Q: What does optB86b-vdW on r²SCAN geometries give for Ni migration by the vacancy mechanism in TiSi in Pnma (on Ti's site, paired with a vacancy of Ti, axes b < c < a, rich limits set by the pure elements or spontaneous vacancies, ignoring other compounds) (remark: the same calculation in r2SCAN missed its lab check; diffusion in real samples may be far faster)?
A: The Ea for diffusion, equilibrium cv, Ti-rich is 6.04 eV and the Ea for diffusion, equilibrium cv, Si-rich is 4.49 eV.